- C8H6ClNO3 (P43, tetragonal): r2SCAN+rVV10 field gradient Vzz (N) -8.23 ×10²¹ V/m², field gradient's asymmetry (N) 0.15, quadrupole coupling size (N) 4.07 MHz, highest NQR line (N) 3.20 MHz, field gradient Vzz (Cl) 39.3 ×10²¹ V/m², field gradient's asymmetry (Cl) 0.05
- MnSeO4 (manganese selenate) (Pmn21, orthorhombic): r2SCAN+U field gradient Vzz (Mn) 3.03 ×10²¹ V/m², field gradient's asymmetry (Mn) 0.70, quadrupole coupling size (Mn) 24.2 MHz, highest NQR line (Mn) 6.73 MHz, field gradient Vzz (Se) -4.22 ×10²¹ V/m², field gradient's asymmetry (Se) 0.04